First-principles data

r2SCAN+rVV10 predicts that Ti:HfO2 in the antipolar Pbca phase, 6.25 cation% Ti (in-plane lattice fixed to the polar phase's (111) plane at -1% biaxial strain, most stable orientation of this phase, one Hf30Ti2O64 special quasirandom structure) has a volume per cation site of 32.29 Å³ and a mean in-plane stress (positive if tensile) of -3.1 GPa.